Computed values

crystal & case & theory & remark & out-of-plane IR intensity per cell [km/mol] \\
\hline
α-cristobalite SiO$_2$(101) surface with 4.9 single silanol groups per nm² & band of the O-H stretch of weakly hydrogen-bonded OH bonded to Si (the lower in wavenumber of 2 such; 4 modes per cell) at the reacting site after the step O-MoOCl3* + NH3 → O-MoOCl2(NH2)* + HCl (earlier: MoOCl4 binds at O-H and loses Cl as HCl), 1.6 nm² per periodic cell & DFT (PBEsol) & not checked against measurements; the product may have lower forms & 230 \\